{"formula": "Co2PtCu", "sg": "P4mm", "xc": "r2SCAN", "volume per atom [Å³ per atom]": 12.3}
{"formula": "AgCuHgGeS4", "sg": "No. 82", "xc": "PET-MAD-S 1.6 (machine-learned potential)", "remark": "without LO-TO splitting", "highest Γ-point phonon frequency [1/cm]": 347}
{"formula": "SmSF", "sg": "No. 129", "case": "at 8 GPa", "xc": "HSE06", "maximum local spin moment [μB]": 4.916}
{"formula": "In5HfN6", "sg": "C2/m", "xc": "PET-OMat-S (machine-learned potential)", "bulk elastic modulus [GPa]": 150}